Calculated properties

Calculations on AlCr5S8 (space group F-43m) with r²SCAN yield a heat of formation of -1.08 eV atom⁻¹.

With r²SCAN, we obtain for O7 Sc2 Ti2 (space group C2/m, No. 12) a heat of formation of -3.56 eV atom⁻¹.